Task: estimate the r2SCANh result for AlInZn3Se6 (R3, no. 146).
Answer: calculated band gap 2.39 eV

Task: estimate the TPSSh result for C6Br6 (P21/c, no. 14).
Answer: calculated band gap 3.17 eV

Q: What does HSE06 hybrid DFT give for K2MgCoH6 (P-3m1) (at 7.5 GPa)?
A: The calculated band gap is 0.00 eV.

Task: estimate the DD-RSH-CAM result for ZnSe (P42/mnm) (+1.5% biaxial strain in the (100) plane).
Answer: calculated band gap 2.79 eV
Measurements on unstrained ZnSe (zincblende, F-43m) find a band gap of 2.7 eV (298 K).

Task: estimate the rev-vdW-DF2 result for Al5NAs2Bi2 (R3m, no. 160).
Answer: calculated band gap 0.00 eV

Q: What does HSE06 hybrid DFT give for Zn2Ta (Fd-3m, no. 227)?
A: The calculated band gap is 0.00 eV.

Q: What does DFT (PBEsol) give for PdNiCo10Mn8 (I4/mmm, no. 139) (under an applied pressure of 5 GPa)?
A: The calculated band gap is 0.00 eV.

Task: estimate the optB86b-vdW result for O (oxygen) (P41212, no. 92).
Answer: calculated band gap 0.93 eV